reaction Mo(PhMe)2(g) + 28/3 O3(g) → Mo(s) + 14 CO2(g) + 8 H2(g) by rev-vdW-DF2 (remark: this method missed its lab check, putting depositions too far uphill) → electronic energy of reaction -67.51 eV, ΔG at 200 °C with each gas at 1 bar -75.58 eV, ΔG at 300 °C with each gas at 1 bar -77.06 eV, ΔG at 400 °C with each gas at 1 bar -78.54 eV
reaction Pt(CH2CHCH2)2(g) + SiH3CH3(g) → PtSi(s) + CH3CHCH2(g) + C2H4(g) + C2H2(g) + 2 H2(g) by optB88-vdW//rev-vdW-DF2 (remark: this method missed its lab check, putting depositions too far uphill) → electronic energy of reaction 0.38 eV, ΔG at 200 °C with each gas at 1 bar -1.87 eV, ΔG at 300 °C with each gas at 1 bar -2.28 eV, ΔG at 400 °C with each gas at 1 bar -2.70 eV
reaction 3 IrCp(CO)2(g) + 5/2 SiH2Cl2(g) → Ir3Si(s) + 3 CpH(g) + 3/2 SiCl2(g) + 6 CO(g) + 2 HCl(g) by rev-vdW-DF2 (remark: this method missed its lab check, putting depositions too far uphill) → electronic energy of reaction 5.55 eV, ΔG at 200 °C with each gas at 1 bar 0.48 eV, ΔG at 300 °C with each gas at 1 bar -0.52 eV, ΔG at 400 °C with each gas at 1 bar -1.49 eV
the reaction Nb(CH3)3Cl2(g) + 19/2 SiHCl3(g) → NbSi2(s) + 3 SiCl3CH3(g) + 9/2 SiCl4(g) + 3 H2(g) + 7/2 HCl(g) by RPBE//rev-vdW-DF2 (remark: this method missed its lab check, putting depositions too far uphill) → electronic energy of reaction -0.97 eV, ΔG at 200 °C with each gas at 1 bar -2.32 eV, ΔG at 300 °C with each gas at 1 bar -2.58 eV, ΔG at 400 °C with each gas at 1 bar -2.83 eV
reaction RuCp2(g) + 1/3 (CH3)3CNH2(g) → Ru(s) + 2 CpH(g) + 1/3 CH3CCH(g) + 1/3 HCN(g) by optB88-vdW//rev-vdW-DF2 (remark: this method missed its lab check, putting depositions too far uphill) → electronic energy of reaction 1.72 eV, ΔG at 200 °C with each gas at 1 bar 0.38 eV, ΔG at 300 °C with each gas at 1 bar 0.13 eV, ΔG at 400 °C with each gas at 1 bar -0.11 eV
reaction 20 Mo(s) + Mo(PF3)6(g) → 6 Mo3P(s) + 3 MoF6(g) by optB88-vdW//rev-vdW-DF2 (remark: this method missed its lab check, putting depositions too far uphill) → electronic energy of reaction -1.92 eV, ΔG at 200 °C with each gas at 1 bar -3.71 eV, ΔG at 300 °C with each gas at 1 bar -4.01 eV, ΔG at 400 °C with each gas at 1 bar -4.32 eV
reaction [NiCl2]2(g) + 4 SiHCl3(g) → Ni2Si(s) + 3 SiCl4(g) + 4 HCl(g) by rev-vdW-DF2 (remark: this method missed its lab check, putting depositions too far uphill) → electronic energy of reaction -3.40 eV, ΔG at 200 °C with each gas at 1 bar -4.05 eV, ΔG at 300 °C with each gas at 1 bar -4.17 eV, ΔG at 400 °C with each gas at 1 bar -4.30 eV
reaction Ni(tmeda)Cl2(g) + 2 SiH2Cl2(g) → NiSi(s) + tmeda(g) + SiCl2(g) + 4 HCl(g), tmeda: tetramethylethylenediamine by rev-vdW-DF2 (remark: this method missed its lab check, putting depositions too far uphill) → electronic energy of reaction 2.42 eV, ΔG at 200 °C with each gas at 1 bar 0.11 eV, ΔG at 300 °C with each gas at 1 bar -0.33 eV, ΔG at 400 °C with each gas at 1 bar -0.76 eV
the reaction TiCl4(g) + 8 SiH3Cl(g) → TiSi2(s) + 6 SiCl2(g) + 12 H2(g) by RPBE//rev-vdW-DF2 (remark: this method missed its lab check, putting depositions too far uphill) → electronic energy of reaction 8.06 eV, ΔG at 200 °C with each gas at 1 bar 2.18 eV, ΔG at 300 °C with each gas at 1 bar 1.09 eV, ΔG at 400 °C with each gas at 1 bar 0.00 eV
reaction 15/4 Cu(s) + SiH4(g) → 1/4 Cu15Si4(s) + 2 H2(g) by rev-vdW-DF2 (remark: not checked against measurements) → electronic energy of reaction -0.49 eV, ΔG at 200 °C with each gas at 1 bar -1.08 eV, ΔG at 300 °C with each gas at 1 bar -1.19 eV, ΔG at 400 °C with each gas at 1 bar -1.31 eV
the reaction Co(tmeda)Cl2(g) + 6 SiH3Cl(g) → CoSi2(s) + tmeda(g) + 4 SiCl2(g) + 9 H2(g), tmeda: tetramethylethylenediamine by r2SCAN+rVV10//rev-vdW-DF2 (remark: this method missed its lab check, putting depositions too far uphill) → electronic energy of reaction 4.94 eV, ΔG at 200 °C with each gas at 1 bar 0.36 eV, ΔG at 300 °C with each gas at 1 bar -0.47 eV, ΔG at 400 °C with each gas at 1 bar -1.31 eV
the reaction MoO2Cl2(g) + 5 SiH2Cl2(g) → MoSi2(s) + 3 SiCl2(g) + 6 HCl(g) + 2 H2O(g) by r2SCAN+rVV10//rev-vdW-DF2 (remark: this method missed its lab check, putting depositions too far uphill) → electronic energy of reaction 7.05 eV, ΔG at 200 °C with each gas at 1 bar 3.93 eV, ΔG at 300 °C with each gas at 1 bar 3.27 eV, ΔG at 400 °C with each gas at 1 bar 2.62 eV
reaction Rh(CH2CHCHCH2)Cp(g) + 18 HCOOH(g) → Rh(s) + 27 CO(g) + 29/2 H2(g) + 9 H2O(g) by rev-vdW-DF2 (remark: this method missed its lab check, putting depositions too far uphill) → electronic energy of reaction 27.98 eV, ΔG at 200 °C with each gas at 1 bar 2.24 eV, ΔG at 300 °C with each gas at 1 bar -2.21 eV, ΔG at 400 °C with each gas at 1 bar -6.66 eV
reaction Ir(acac)3(g) + 9/2 Zn(C2H5)2(g) → Ir(s) + 9/2 Zn(g) + 27/2 C2H4(g) + 6 CO(g) + 6 H2(g), acac: acetylacetonate by optB88-vdW//rev-vdW-DF2 (remark: this method missed its lab check, putting depositions too far uphill) → electronic energy of reaction 18.43 eV, ΔG at 200 °C with each gas at 1 bar -0.26 eV, ΔG at 300 °C with each gas at 1 bar -3.66 eV, ΔG at 400 °C with each gas at 1 bar -7.03 eV
reaction 3 Mo(CO)6(g) + SiH3CH3(g) → Mo3Si(s) + 18 CO(g) + H2(g) + CH4(g) by RPBE//rev-vdW-DF2 (remark: this method missed its lab check, putting depositions too far uphill) → electronic energy of reaction 12.07 eV, ΔG at 200 °C with each gas at 1 bar 0.40 eV, ΔG at 300 °C with each gas at 1 bar -1.83 eV, ΔG at 400 °C with each gas at 1 bar -4.03 eV
reaction Rh(acac)(CO)2(g) + 2 SiH2Cl2(g) → RhSi(s) + CH3CCH(g) + SiCl2(g) + CH2CO(g) + 2 CO(g) + 1/2 H2(g) + 2 HCl(g) + H2O(g), acac: acetylacetonate by optB88-vdW//rev-vdW-DF2 (remark: this method missed its lab check, putting depositions too far uphill) → electronic energy of reaction 5.88 eV, ΔG at 200 °C with each gas at 1 bar 1.63 eV, ΔG at 300 °C with each gas at 1 bar 0.82 eV, ΔG at 400 °C with each gas at 1 bar 0.02 eV
the reaction Ir(EtCp)(CO)2(g) → Ir(s) + 23/4 C(s) + CO2(g) + 9/4 CH4(g) by optB88-vdW//rev-vdW-DF2 (remark: this method missed its lab check, putting depositions too far uphill) → electronic energy of reaction -3.78 eV, ΔG at 200 °C with each gas at 1 bar -4.99 eV, ΔG at 300 °C with each gas at 1 bar -5.21 eV, ΔG at 400 °C with each gas at 1 bar -5.42 eV
the reaction ScCp2Cl(g) + 4 Al(CH3)3(g) + H2(g) → Al3Sc(s) + AlCl(g) + 2 CpH(g) + 12 CH3(g) by optB88-vdW//rev-vdW-DF2 (remark: this method missed its lab check, putting depositions too far uphill) → electronic energy of reaction 24.38 eV, ΔG at 200 °C with each gas at 1 bar 17.63 eV, ΔG at 300 °C with each gas at 1 bar 16.42 eV, ΔG at 400 °C with each gas at 1 bar 15.23 eV
reaction TaCp(CO)4(g) + 3/2 [AlCl3]2(g) + 5 H2(g) → Al3Ta(s) + CpH(g) + 4 CO(g) + 9 HCl(g) by rev-vdW-DF2 (remark: this method missed its lab check, putting depositions too far uphill) → electronic energy of reaction 13.67 eV, ΔG at 200 °C with each gas at 1 bar 8.88 eV, ΔG at 300 °C with each gas at 1 bar 7.93 eV, ΔG at 400 °C with each gas at 1 bar 6.99 eV
reaction 3 CoSi(s) + Si3H8(g) → 3 CoSi2(s) + 4 H2(g) by RPBE//rev-vdW-DF2 (remark: not checked against measurements) → electronic energy of reaction -0.65 eV, ΔG at 200 °C with each gas at 1 bar -2.11 eV, ΔG at 300 °C with each gas at 1 bar -2.38 eV, ΔG at 400 °C with each gas at 1 bar -2.65 eV
reaction 1/2 [Al(N(CH3)2)3]2(g) + IrCp(CO)2(g) → IrAl(s) + CpH(g) + 3 CH3NCH2(g) + 2 CO(g) + H2(g) by rev-vdW-DF2 (remark: this method missed its lab check, putting depositions too far uphill) → electronic energy of reaction 4.61 eV, ΔG at 200 °C with each gas at 1 bar -0.04 eV, ΔG at 300 °C with each gas at 1 bar -0.88 eV, ΔG at 400 °C with each gas at 1 bar -1.72 eV
the reaction 2 TaBr5(g) + 11 Al(CH3)3(g) → Ta2Al(s) + 10 Al(CH3)2Br(g) + 13 CH3(g) by RPBE//rev-vdW-DF2 (remark: this method missed its lab check, putting depositions too far uphill) → electronic energy of reaction 16.82 eV, ΔG at 200 °C with each gas at 1 bar 8.92 eV, ΔG at 300 °C with each gas at 1 bar 7.49 eV, ΔG at 400 °C with each gas at 1 bar 6.08 eV
reaction Ni(iPr-dad)2(g) + 6 SiH2Cl2(g) → NiSi2(s) + iPr-dad(g) + 4 SiHCl3(g) + CH3CHCH2(g) + CH2CCH2(g) + 2 HCN(g) + 6 H2(g), iPr-dad: 1,4-diisopropyl-1,4-diazabutadiene by RPBE//rev-vdW-DF2 (remark: this method missed its lab check, putting depositions too far uphill) → electronic energy of reaction 3.41 eV, ΔG at 200 °C with each gas at 1 bar -2.97 eV, ΔG at 300 °C with each gas at 1 bar -4.10 eV, ΔG at 400 °C with each gas at 1 bar -5.23 eV
reaction 5 Rh(acac)3(g) + 3 SiHCl3(g) + 21/2 H2(g) → Rh5Si3(s) + 15 CH3CCH(g) + 15 CH2CO(g) + 9 HCl(g) + 15 H2O(g), acac: acetylacetonate by RPBE//rev-vdW-DF2 (remark: this method missed its lab check, putting depositions too far uphill) → electronic energy of reaction 36.06 eV, ΔG at 200 °C with each gas at 1 bar 3.51 eV, ΔG at 300 °C with each gas at 1 bar -2.77 eV, ΔG at 400 °C with each gas at 1 bar -8.97 eV
reaction 9 Cu(P(CH3)3)Cp(g) + 13 Al(CH3)3(g) → Cu9Al4(s) + 9 AlCp(g) + 9 P(CH3)3(g) + 39 CH3(g) by r2SCAN+rVV10//rev-vdW-DF2 (remark: this method missed its lab check, putting depositions too far uphill) → electronic energy of reaction 66.16 eV, ΔG at 200 °C with each gas at 1 bar 40.51 eV, ΔG at 300 °C with each gas at 1 bar 35.99 eV, ΔG at 400 °C with each gas at 1 bar 31.56 eV
deposition of TiSi(s) from TiCl$_4$(g) and 3 SiH$_2$Cl$_2$(g), releasing 2 SiCl$_2$(g) and 6 HCl(g) by optB88-vdW//rev-vdW-DF2 (remark: this method missed its lab check, putting depositions too far uphill) → electronic energy of reaction 7.91 eV, ΔG at 200 °C with each gas at 1 bar 5.18 eV, ΔG at 300 °C with each gas at 1 bar 4.65 eV, ΔG at 400 °C with each gas at 1 bar 4.12 eV
reaction Ti(C6H6)2(g) + Al(CH3)3(g) → TiAl(s) + 2 C6H6(g) + 3/4 C2H4(g) + 3/2 CH4(g) by rev-vdW-DF2 (remark: this method missed its lab check, putting depositions too far uphill) → electronic energy of reaction -0.95 eV, ΔG at 200 °C with each gas at 1 bar -2.04 eV, ΔG at 300 °C with each gas at 1 bar -2.28 eV, ΔG at 400 °C with each gas at 1 bar -2.50 eV
reaction Rh(acac)3(g) → Rh(s) + 27/4 C(s) + 3 CO2(g) + 21/4 CH4(g), acac: acetylacetonate by optB88-vdW//rev-vdW-DF2 (remark: this method missed its lab check, putting depositions too far uphill) → electronic energy of reaction -4.01 eV, ΔG at 200 °C with each gas at 1 bar -9.11 eV, ΔG at 300 °C with each gas at 1 bar -10.07 eV, ΔG at 400 °C with each gas at 1 bar -11.00 eV
reaction 1/2 [RhCl3]2(g) + 4 AlI3(g) → RhAl(s) + 3 AlClI2(g) + 3 I2(g) by optB88-vdW//rev-vdW-DF2 (remark: this method missed its lab check, putting depositions too far uphill) → electronic energy of reaction -1.12 eV, ΔG at 200 °C with each gas at 1 bar -1.96 eV, ΔG at 300 °C with each gas at 1 bar -2.12 eV, ΔG at 400 °C with each gas at 1 bar -2.28 eV
the reaction WO2Cl2(g) + 5 SiH3N(CH3)2(g) → WSi2(s) + 5 CH3NCH2(g) + SiCl2(g) + 2 SiO(g) + 10 H2(g) by rev-vdW-DF2 (remark: this method missed its lab check, putting depositions too far uphill) → electronic energy of reaction 9.27 eV, ΔG at 200 °C with each gas at 1 bar 0.77 eV, ΔG at 300 °C with each gas at 1 bar -0.73 eV, ΔG at 400 °C with each gas at 1 bar -2.25 eV
the reaction 1/2 [CoCl2]2(g) + 6 SiHCl3(g) → CoSi(s) + 5 SiCl4(g) + 3 H2(g) by rev-vdW-DF2 (remark: this method missed its lab check, putting depositions too far uphill) → electronic energy of reaction -3.38 eV, ΔG at 200 °C with each gas at 1 bar -3.57 eV, ΔG at 300 °C with each gas at 1 bar -3.59 eV, ΔG at 400 °C with each gas at 1 bar -3.61 eV
reaction 6 Al(N(CH3)2)3(g) + TiCpCl3(g) → Al3Ti(s) + 3 AlCl(g) + 18 CH3NCH2(g) + 5/2 C2H2(g) + 9 H2(g) by RPBE//rev-vdW-DF2 (remark: this method missed its lab check, putting depositions too far uphill) → electronic energy of reaction 29.70 eV, ΔG at 200 °C with each gas at 1 bar 7.59 eV, ΔG at 300 °C with each gas at 1 bar 3.72 eV, ΔG at 400 °C with each gas at 1 bar -0.17 eV